At the GGA-PBEsol level, TaWN<sub>2</sub> (P-6m2, #187) (-3.6% biaxial strain parallel to (0001)) shows an out-of-plane strain ε<sub>⊥</sub> for the (0001) orientation of 2.047 %.
According to r2SCAN+rVV10, SiBi<sub>4</sub>Te<sub>7</sub> (P-3m1, #164) (-0.75% biaxial strain parallel to (0001)) has an out-of-plane strain ε<sub>⊥</sub> for the (0001) orientation of 0.818 %.
According to r²SCAN, Ag2CuAl4 (R3m) (-3% biaxial strain in the (0001) plane) has an out-of-plane strain ε<sub>⊥</sub> for the (0001) orientation of 2.555 %.
According to r2SCAN+rVV10, Nb<sub>2</sub>MoReSe<sub>8</sub> (P3m1, #156) (-2% biaxial strain parallel to (0001)) has an out-of-plane strain ε<sub>⊥</sub> for the (0001) orientation of 0.632 %.
At the GGA-PBEsol level, Co2NiAg3 (P3m1) (+2% biaxial strain in the (0001) plane) shows an out-of-plane strain ε<sub>⊥</sub> for the (0001) orientation of -1.497 %.
At the HSE06+D3 level, HfSn<sub>2</sub>Se<sub>6</sub> (R-3, #148) (+1% biaxial strain parallel to (0001)) shows an out-of-plane strain ε<sub>⊥</sub> for the (0001) orientation of -0.655 %.
At the r²SCAN level, In<sub>3</sub>BN<sub>2</sub>P<sub>2</sub> (P3m1, #156) (-3.6% biaxial strain parallel to (0001)) shows an out-of-plane strain ε<sub>⊥</sub> for the (0001) orientation of 1.925 %.
According to r2SCAN+D3(BJ), Hf<sub>3</sub>PtSe<sub>8</sub> (P-3m1, #164) (-4.5% biaxial strain parallel to (0001)) has an out-of-plane strain ε<sub>⊥</sub> for the (0001) orientation of 2.795 %.
At the r2SCAN+D3(BJ) level, β-InSe (P6<sub>3</sub>/mmc, #194) (+1% biaxial strain parallel to (0001)) shows an out-of-plane strain ε<sub>⊥</sub> for the (0001) orientation of -0.693 %.
At the r²SCAN level, Fe<sub>6</sub>BSi<sub>2</sub> (P-62m, #189) (+3% biaxial strain parallel to (0001)) shows an out-of-plane strain ε<sub>⊥</sub> for the (0001) orientation of -3.374 %.
At the r²SCAN level, In<sub>7</sub>NAs<sub>6</sub> (R3m, #160) (+1.6% biaxial strain parallel to (0001)) shows an out-of-plane strain ε<sub>⊥</sub> for the (0001) orientation of -0.966 %.
According to r²SCAN, MgCdZn2S4 (R3m) (+1.5% biaxial strain in the (0001) plane) has an out-of-plane strain ε<sub>⊥</sub> for the (0001) orientation of -1.095 %.
At the r2SCAN+D3(BJ) level, Ga<sub>4</sub>Al<sub>4</sub>TeSe<sub>7</sub> (P3m1, #156) (+0.75% biaxial strain parallel to (0001)) shows an out-of-plane strain ε<sub>⊥</sub> for the (0001) orientation of -0.426 %.
According to HSE, Cd<sub>3</sub>Hg<sub>2</sub>ZnTe<sub>6</sub> (P3m1, #156) (+2.4% biaxial strain parallel to (0001)) has an out-of-plane strain ε<sub>⊥</sub> for the (0001) orientation of -1.575 %.
According to HSE, Al<sub>6</sub>N<sub>5</sub>As (R3, #146) (-1% biaxial strain parallel to (0001)) has an out-of-plane strain ε<sub>⊥</sub> for the (0001) orientation of 0.532 %.
According to r²SCAN, InGa<sub>6</sub>Sb<sub>5</sub>As<sub>2</sub> (R3m, #160) (+3% biaxial strain parallel to (0001)) has an out-of-plane strain ε<sub>⊥</sub> for the (0001) orientation of -1.320 %.
According to r²SCAN, Sc<sub>9</sub>Al<sub>3</sub>N<sub>2</sub> (P-3m1, #164) (+3% biaxial strain parallel to (0001)) has an out-of-plane strain ε<sub>⊥</sub> for the (0001) orientation of -1.154 %.
At the r2SCAN+D3(BJ) level, Sc<sub>3</sub>TeS<sub>2</sub> (P-3m1, #164) (-1.5% biaxial strain parallel to (0001)) shows an out-of-plane strain ε<sub>⊥</sub> for the (0001) orientation of 1.096 %.
According to r2SCAN+rVV10, Ge<sub>3</sub>S<sub>2</sub>Te<sub>4</sub> (P3m1, #156) (-0.5% biaxial strain parallel to (0001)) has an out-of-plane strain ε<sub>⊥</sub> for the (0001) orientation of 0.356 %.
At the r²SCAN level, Ta<sub>2</sub>NbN<sub>3</sub> (P-6, #174) (+0.75% biaxial strain parallel to (0001)) shows an out-of-plane strain ε<sub>⊥</sub> for the (0001) orientation of -0.368 %.
At the r²SCAN level, Au<sub>4</sub>Ga<sub>3</sub>Bi<sub>3</sub> (P3m1, #156) (+0.5% biaxial strain parallel to (0001)) shows an out-of-plane strain ε<sub>⊥</sub> for the (0001) orientation of -0.666 %.
At the r2SCAN+rVV10 level, SiSb<sub>4</sub>Te<sub>7</sub> (P-3m1, #164) (+1.2% biaxial strain parallel to (0001)) shows an out-of-plane strain ε<sub>⊥</sub> for the (0001) orientation of -1.317 %.
At the r²SCAN level, Ir<sub>3</sub>Si<sub>2</sub> (P-3m1, #164) (-2% biaxial strain parallel to (0001)) shows an out-of-plane strain ε<sub>⊥</sub> for the (0001) orientation of 3.083 %.
At the r²SCAN level, trigonal Mn$_4$NbW (P$\bar{3}$m1, No. 164) (ε$_{biax}$ = +1% in the (0001) plane) shows an out-of-plane strain ε<sub>⊥</sub> for the (0001) orientation of -0.883 %.